Simulation summary

According to rev-vdW-DF2, the elementary step RhF6* + Al* ⟶ RhF5* + AlF* on Al-precovered Rh(111) at 11.9 Al per nm² (1.01 nm² cell) (remark: this method missed its lab check on clean surfaces' barriers; it may split as it lands; the surface itself rearranges; the layer rearranges into a higher form than its reference, and a lower one may exist; the search may have missed a lower arrangement of the layer; the saddle is mainly another motion than the bond's breaking; further bonds break past the saddle) has an activation barrier from the separately adsorbed reactants of 0.33 eV.
At the r2SCAN+rVV10//rev-vdW-DF2 level, the reaction MoCp(CO)2(NO)* + O* → Mo(CO)2(NO)* + cyclo[CH(O)CHCHCHCH]* on Mo(110) precovered with 4.6 O per nm² (1.75 nm² cell) (remark: the same calculation in rev-vdW-DF2 missed its lab check on clean surfaces' barriers; only an estimate, as no saddle converged; further bonds break past the saddle) shows an activation barrier from the separately adsorbed reactants of 4.79 eV.